DFT results

At the CCSD(T) with measured sublimation enthalpies and rev-vdW-DF2's formation energy of the solid level, the reaction Ta((CH3)3CN)(N(CH3)2)3(g) + 2 SiHCl3(g) → TaSi2(s) + CH3C(CH2)CH3(g) + 2 CH3NCH2(g) + 2 HCN(g) + 3/2 H2(g) + 6 HCl(g) shows a change in enthalpy on reaction, ΔH, at 298 K of 9.75 eV.

According to CCSD(T) with measured sublimation enthalpies, the reaction Mo(PhMe)2(g) + 7 HCHO(g) → Mo(s) + 7 C2H2(g) + 7 CO(g) + 8 H2(g) has a change in enthalpy on reaction, ΔH, at 298 K of 13.95 eV.

At the CCSD(T) with measured sublimation enthalpies and rev-vdW-DF2's formation energy of the solid level, the reaction 3 Rh(C2H4)2Cp(g) + 4 SiH3N(CH3)2(g) → Rh3Si4(s) + 3 CpH(g) + 4 CH3NCH2(g) + 6 C2H4(g) + 13/2 H2(g) shows a change in enthalpy on reaction, ΔH, at 298 K of 0.05 eV.

According to ωB97M-V with measured sublimation enthalpies, the reaction Ru(C6H6)(tmm)(g) + 2 N2H4(g) → Ru(s) + C6H6(g) + 4 HCN(g) + 5 H2(g) (tmm: trimethylenemethane) (remark: this method missed its lab check) has a change in enthalpy on reaction, ΔH, at 298 K of 1.35 eV.